First-principles data

According to HSE06, F on O's site next to Ga on Zr's site in monoclinic ZrO2 (P21/c) (charge -1, spin 1/2, on the O site with 3 Zr at a mean 2.09 Å, about C1 symmetry, nucleus: Zr with 7 O at 2.03 to 2.30 Å, 3.44 Å from the atom with the most spin) (remark: this charge is never the stable one; the isotropic part is numerically unsure by about 3 MHz; the isotropic part lacks core polarization) has an A(⁹¹Zr) principal value (smallest in magnitude) of 3.93 MHz, a ⁹¹Zr hyperfine interaction tensor eigenvalue of second-largest magnitude of 4.68 MHz and a largest-magnitude principal value of the ⁹¹Zr hyperfine tensor of 5.75 MHz.

At the ωB97M-V//ωB97X-D3(BJ) level, the prereaction complex for gas-phase formation of Ga(OOH)F2 and HF from GaF3 and H2O2 by protonolysis (calculated as a singlet) (remark: not checked against measurements) shows a ΔH(298 K) relative to separated reactants of -101.2 kJ mol⁻¹.

At the r2SCAN ΔSCF level, an In atom (neighbours O at 2.13, 2.15, 2.15 and 2.19 Å; H at 2.01 Å; nearest metal Zn at 3.01 Å; 1.67 Å from the defect) at an O vacancy holding one H (charge -1; as H on metal; the missing O was bonded to 3 In; nearest metals In at 1.7 Å, In at 2.0 Å, In at 2.3 Å, In at 2.9 Å and Zn at 3.4 Å) in a-InZnO (In:Zn = 5:1) (remark: not checked against measurements; a learned potential made the glass; the structure isn't a minimum in HSE06; it may ionize in a larger cell; metals trap two of the electrons, and in HSE06 such forms are almost never as stable as charge +1; without the cell's charged background, about 0.2 eV higher per unit of positive charge) shows an In 3d binding energy relative to the average for indium in the defect-free film of 0.41 eV.

At the r2SCAN+rVV10 level, an adsorbed Mo3 cluster on fully passivated Si(100)-(2×1) with one Si–OH and one Si–H bond per dimer and every OH on the same side of the dimer row (most stable structure found, including reactions with the surface) (remark: this method missed its lab check; may include a change of the surface itself; an atom lies within the surface; includes the cost of raising sunken adatoms to the surface; it reacts with the surface, and a lower structure may well be missing) shows an energy gain per atom on clustering of isolated adatoms (positive if clustering is favorable) of 0.25 eV.

At the r2SCAN+rVV10 level, the reaction MoCl5 → MoCl4* + Cl* (dissociative adsorption) on adsorbate-free monoclinic HfO2(-111) (cell cross-section 1.31 nm² parallel to the surface) (remark: this method missed its lab check on barriers; the product has a lower form) shows an activation energy of the reverse reaction of 0.55 eV.

At the HSE06 level, a V_O–2H complex near the o-Hf0.5Zr0.5O2(100)/a-SiO2 interface (1.8 Å from interface 1, on the orthorhombic Hf0.5Zr0.5O2 side) (remark: one site in one model; this method missed its lab check) shows a one third of the trace of the 1H hyperfine tensor A, atom with the most spin, charge state +1 of 617.9 MHz.

According to HSE06-D3(BJ) on r2SCAN+rVV10 geometries, an antiparallel bilayer of GaSe-type AlS on PtS2 in AbC CbbC stacking (site letters run upward, cations lowercase and anions uppercase, layers constrained to equal in-plane lattice constants) (remark: not checked against measurements) has a ΔV (top vacuum − bottom vacuum) of 35.2 mV.

According to r2SCAN+rVV10, the reaction Zr(C2H5)3* + F* + Zn(C2H5)2(g) → Zr(C2H5)4* + ZnF(C2H5)(g) at a top Zr atom (originally bonded to 6 F) on amorphous ZrF4 (1.39 nm² cell) (remark: not checked against measurements; one site of one small amorphous model) has a ΔE_uptake of the ligand of 1.76 eV.

At the RPBE//rev-vdW-DF2 level, Rh(hfac)(CO)2 adsorbed on Rh(211) precovered with 1.1 hfac per nm² (1.78 nm² cell, hfac: hexafluoroacetylacetonate) (remark: the same calculation in rev-vdW-DF2 missed its lab check on clean surfaces) shows a chemisorption or physisorption energy (negative if bound) of 0.66 eV.

According to r2SCAN+rVV10//rev-vdW-DF2, the reaction CoCp2(g) + 2 SiHCl3(g) + H2(g) → CoSi(s) + SiCl4(g) + 2 CpH(g) + 2 HCl(g) (remark: this method missed its lab check, putting depositions too far uphill) has an electronic contribution to the reaction energy of 0.28 eV, a free energy of reaction, ΔGr, at 200 °C and a partial pressure of 1 bar for each gas of -0.22 eV, a free energy of reaction, ΔGr, at 300 °C and a partial pressure of 1 bar for each gas of -0.34 eV and a free energy of reaction, ΔGr, at 400 °C and a partial pressure of 1 bar for each gas of -0.46 eV.

According to PBE0-D3(BJ)//ωB97X-D3(BJ), the gas-phase ion-pair formation e⁻ + Ru(acac)2(cod) → Ru(acac)(cod)⁺ + acac⁻ + e⁻ (acac: acetylacetonato, cod: 1,5-cyclooctadiene) (remark: not checked against measurements) has a 0 K thermochemical limit for the reaction of 6.43 eV.

According to rev-vdW-DF2, the band of the Si-N stretch of NH2 bonded to Hf and Si (2 modes per cell) at the reacting site after the step N-HfCl(NH2)2* + NH3 → N-Hf(NH2)3* + HCl (earlier: HfCl4 binds at N-H and loses Cl as HCl, then NH3 replaces the grafted group's Cl with NH2, releasing HCl (twice)) on β-Si3N4(0001) with surface densities of 6.0 nm⁻² for NH2 and 6.0 nm⁻² for NH (cell covering 1.5 square nanometres) (remark: the product may have lower forms) has an average length of the stretching bonds of 1.779 Å.

At the r2SCAN on r2SCAN+rVV10 geometries level, Tc-substituted 2H-WS2 (P63/mmc, 4.17% of W replaced, N_Tc = 7.7×10²⁰ cm⁻³) (bulk, neutral dopants in a periodic supercell, pristine r2SCAN+rVV10 lattice constants, C2v site symmetry, SOC neglected) (remark: not checked against measurements; another form is close in energy, and other methods may prefer it; one dopant per cell can't show mixed charge states) shows a number of itinerant carriers in the host bands per dopant of 0.00.

According to r2SCAN+rVV10//rev-vdW-DF2, the reaction Ni(CH2CHCH2)(Cp)* → Ni(CH2CHCH)(Cp)* + H* on Ni-terminated δ-Ni2Si(100) (axes b < a < c) precovered with 1.9 CH2CHCH2 per nm² (1.05 nm² of surface per periodic cell) (remark: the same calculation in rev-vdW-DF2 missed its lab check on clean surfaces' barriers; the layer rearranges into a higher form than its reference, and a lower one may exist) has a saddle-point energy with respect to the gaseous reactant of -1.54 eV.

At the HSE06 on r2SCAN geometries level, a Zn atom (bonded to 4 O; 2.49 Å from the defect) at interstitial H (charge -1; as a hydroxyl; nearest metals Ga at 2.4 Å, Zn at 2.5 Å, Ga at 2.7 Å, Zn at 2.8 Å and Ga at 2.9 Å) in a-GaZnO (Ga:Zn = 2:1) (remark: such values missed their lab check; a learned potential made the glass; metals trap two of the electrons; includes a lasting rearrangement of the glass; the sign means little, as η is near 1) shows a C_Q(⁶⁷Zn) of -32.7 MHz.

At the r2SCAN+rVV10 level, the reaction O-AlMe(OiPr)* + NH3 → O-AlMe(NH2)* + iPrOH (co-reactant's ligand exchange; following O-H* + AlMe2(OiPr) → O-AlMe(OiPr)* + CH4; the grafted Al is bonded to one O and one OH of the surface) on SiO2(101) (α-cristobalite, 4.9 single silanols/nm²) (calculated in a cell of 1.63 square nanometers) (remark: includes a rearrangement of the surface) shows a ΔZPE of adsorption prior to reaction of 0.10 eV.